DFT results

Within DFT-HSE06, Sc4NbCo5 in P4/mmm is found to have a computed band gap of 0.00 eV. The (11-20) surface of Zr4AlC2Sb in P-6m2 (6.7 Å film) was studied in DFT-HSE06, where its computed band gap equals 0.00 eV. TiRuIrSn in Imm2 was studied in DFT-r2SCAN, where its computed band gap equals 0.00 eV. the MgScAu2(10-10) surface in P63/mmc (film 11.8 angstroms in thickness) was studied in HSEsol, where its computed band gap equals 0.00 eV.